formula & space group & case & method & remark & result \\
\hline
rhombohedral CaCu3S3 & R-3 & magnesium replacing calcium, 1 of 4 replaced & r2SCAN+SOC & - & DOS within ~0.4 eV of EF 0.639 states/eV per atom \\
monoclinic ordered MoSe0.5Te1.5 & C2/m & isolated sheet, 1-layer slab & vdW-DF-C09 & doubtful & VBM depth below vacuum 4.95 eV \\
rhombohedral SnZrCl6 & R-3 & neutral zirconium vacancy, vs. pure elements, 32 atoms/cell & DFT (LDA) & doubtful: it includes the strain energy of another functional's geometry & formation energy E_f 8.79 eV \\
cubic Hf6Zr2N & Fm-3m & (111) surface, 10.3 Å slab & DFT (PBEsol) & - & DOS within ~0.2 eV of EF 1.199 states/eV per atom \\
rhombohedral Sc3MnN & R-3c & - & hybrid DFT (HSE06) & - & theoretical energy gap 0.00 eV \\
orthorhombic PtTe5 & Cmmm & (100) surface, 8.2 Å slab & DFT (r2SCAN) & - & ⟨dNN⟩ 2.756 Å; film thickness measured between the outermost atomic centers 6.816 Å; smallest interatomic separation 2.546 Å \\
orthorhombic Ag2CuAl4 & Imm2 & (110) surface, 11.3 Å slab & PET-OMat-S (machine-learned potential) & - & surface energy γ 0.64 J/m^2 \\
tetragonal Mg3Sc4Ru & P4/mmm & (110) surface, 11.4 Å slab & DFT (PBEsol) & - & WF 3.60 eV \\
Ag2ZnGeS4 & Pmn21 & (110) surface, 10.2 Å film & vdW-DF2 & - & electron affinity χ 4.22 eV \\
tetragonal RhPd3 & I4/mmm & (100) surface, 5.8 Å slab & hybrid DFT (HSE06) & doubtful & WF 4.79 eV \\
UCoP2 & P4/nmm & (100) surface, 7.3 Å film & BEEF-vdW & doubtful: it includes the strain energy of another functional's geometry & surface energy γ 1.59 J/m^2 \\
triclinic Pt5B2 & P-1 & - & DFT (PBEsol) & - & DOS within ~0.4 eV of EF 0.383 states/eV per atom \\